Simulation summary

At the r2SCAN level, BaGa₂GeS₆ (No. 1) shows a stiffness coefficient c24 of 4.5 GPa, a stiffness coefficient c25 of 1.8 GPa, a stiffness coefficient c26 of -8.3 GPa, a stiffness coefficient c34 of -3.4 GPa, a stiffness coefficient c35 of 6.4 GPa and a stiffness coefficient c36 of 1.9 GPa.

At the r2SCAN level, BaAgF₅ (No. 2) shows a stiffness coefficient c24 of -7.6 GPa, a stiffness coefficient c25 of 0.8 GPa, a stiffness coefficient c26 of 9.2 GPa, a stiffness coefficient c34 of 13.4 GPa, a stiffness coefficient c35 of -0.7 GPa and a stiffness coefficient c36 of -0.2 GPa.